{"formula": "CuInAsCl", "sg": "I212121", "xc": "DFT-LDA", "mean atomic volume [Å3/atom]": 23.4}